Calculated properties

At the PBEsol level, tetragonal Tl3BaGe in #107 shows a density of 9.15 g/cm³ and a states at Fermi level of 0.34 per eV per atom.
According to HSE06, orthorhombic TlPdCsAs2 in #63 has a calculated band gap of 0.84 eV.
According to r²SCAN, cubic Ir7Sc in #225 has a density of 19.86 g/cm³, an energy above competing phases of -60 meV/atom, a cohesive energy of 7.13 eV/atom and a states at Fermi level of 0.62 per eV per atom.
At the optB86b-vdW level, trigonal HfPdS4 in #164 shows a density of 5.62 g/cm³ and an energy above competing phases of 60 meV/atom.
At the r²SCAN level, trigonal Al2ScBC2O2 in #164 (remark: without LO-TO splitting) shows a highest zone-center phonon of 1618 cm⁻¹.
At the r²SCAN+rVV10 level, KTiIO6 in P312 (remark: without LO-TO splitting) shows a highest zone-center phonon of 702 cm⁻¹.
According to r²SCAN, monoclinic PdWP8 in #5 has a formation energy of -0.18 eV per atom.
According to PBEsol, orthorhombic TaB in #62 has a magnetic moment of 0.00 μB per atom.
At the r²SCAN level, hexagonal NbNa3O4 in #186 shows a density of 2.99 g/cm³ and a cohesive energy of 5.01 eV/atom. Experimentally, NbNa3O4 (monoclinic, C2/m) has a density of 3.84 g/cm³.
According to a switching path (energies and Berry phases in r²SCAN+rVV10), orthorhombic Ag2CdO4C in #31 has an ideal switching field of 4.4 MV/cm.
At the Boltzmann equation in PET-OMAD, on a structure that the potential relaxed and DFT didn't level, ZnICl in Pna21 (temperature: 300) shows a share of the lattice thermal conductivity that is tunnelling between modes at 300 K by the Boltzmann equation in a learned potential of 14 %, a share of the heat-carrying phonons' scattering that is by four-phonon collisions at 300 K by the Boltzmann equation in a learned potential of 29 % and a free path beyond which half of the heat is carried at 300 K by the Boltzmann equation in a learned potential of 8.6 nm.
According to r²SCAN, orthorhombic Al7Si2N9 in #62 has a formation energy of -1.45 eV per atom.